Calculated properties

C at the coincidence interface of Mo(110) with O-terminated α-quartz SiO2(0001), most stable interstitial site, one solute atom per 1.19 nm², matched at 17:6 surface cells, rotated by 4.7°, SiO2 strained by -0.9% and -4.3% by r2SCAN (remark: not checked against measurements; an idealized interface, with no sites tried inside the SiO2; the partner has distorted) => segregation energy from an interstitial site in bulk Mo (negative if bound) -1.46 eV